## Mo(321) with adsorbed MoOF3
rev-vdW-DF2 results
zero-point energy change on adsorption: 0.02 eV
net Bader charge on the adsorbate: -2.03 e
work function change on adsorption (one adsorbate per 1.11 nm²): 0.26 eV
highest harmonic wavenumber of the adsorbate: 500 cm-1